Calculated properties

hexagonal ruthenium [P6_3/mmc, #194], P bound to a monovacancy, P coordinated by 12 Ru / r2SCAN / smallest ħω of the three localized P modes in a rigid host lattice 12 meV / second-lowest of the three local vibrational mode energies of P (host atoms fixed) 12 meV / highest vibrational mode energy ħω of P (host atoms fixed) 19 meV
cubic ruthenium aluminide [Pm-3m, #221], V_Al–P complex, P coordination: 8 Ru + 6 Al / r2SCAN / smallest ħω of the three localized P modes in a rigid host lattice 30 meV / second-lowest of the three local vibrational mode energies of P (host atoms fixed) 30 meV / highest vibrational mode energy ħω of P (host atoms fixed) 30 meV
Cu [Fm-3m], P trapped at a vacancy, P next to 12 Cu / r2SCAN / smallest ħω of the three localized P modes in a rigid host lattice 23 meV / second-lowest of the three local vibrational mode energies of P (host atoms fixed) 23 meV / highest vibrational mode energy ħω of P (host atoms fixed) 23 meV
TiSi2 [Fddd], P trapped at a vacancy of Ti, P next to 7 Si and 4 Ti, one Si atom moved from its own site to a site of Ti / r2SCAN / smallest ħω of the three localized P modes in a rigid host lattice 30 meV / second-lowest of the three local vibrational mode energies of P (host atoms fixed) 32 meV / highest vibrational mode energy ħω of P (host atoms fixed) 37 meV
tetragonal titanium aluminide [P4/mmm, #123], V_Al–P complex, P coordination: 8 Ti + 4 Al / r2SCAN (remark: run without spin, though r2SCAN would give the crystal moments) / smallest ħω of the three localized P modes in a rigid host lattice 21 meV / second-lowest of the three local vibrational mode energies of P (host atoms fixed) 21 meV / highest vibrational mode energy ħω of P (host atoms fixed) 28 meV
Rh [Fm-3m], P trapped at a vacancy, P next to 12 Rh / r2SCAN (remark: it has a very soft mode at the vacancy, so its vibrations are rough) / smallest ħω of the three localized P modes in a rigid host lattice 5 meV / second-lowest of the three local vibrational mode energies of P (host atoms fixed) 5 meV / highest vibrational mode energy ħω of P (host atoms fixed) 5 meV